Calculations on the complex formed by a monovacancy and a Ga substitutional in diamond cubic silicon [Fd-3m] (charge 0, spin 1/2, about Cs symmetry, nucleus: Si with 3 Si at 2.34 to 2.35 Å, with the most spin) with DD-PBE0 on HSE06 geometries (remark: the isotropic part lacks core polarization) yield an isotropic hyperfine interaction with the ²⁹Si nucleus of -269 MHz and a ²⁹Si anisotropic HFCC A$_{aniso}$ (A∥ = A$_{iso}$ + 2A_aniso) of -49.6 MHz.